DFT results

compound; system; functional; remark; initial-state contribution to the O 1s binding energy shift from the average over O atoms in the defect-free film [eV]
low-density amorphous InGaZnO4 (4.75 g/cm³); O atom (neighbours Zn at 1.87 Å (which has 4 O), Zn at 1.99 Å (4 O), Zn at 2.06 Å (5 O), In at 2.24 Å (5 O)), defect-free, quenched sample 3; r2SCAN; "not checked against measurements; a learned potential made the glass"; -0.22